* Sn2PbTe3 (space group C2/c): r2SCAN mean distance from the Pb site to its 6 nearest neighbours 3.245 Å